Calculated properties

Formula	Space group	Theory	Maximum refractive index over all polarization directions at a wavelength of 450 nm
Be3AlPSe3	Pmc21	r2SCAN with the gap of HSE06, with independent particles	2.68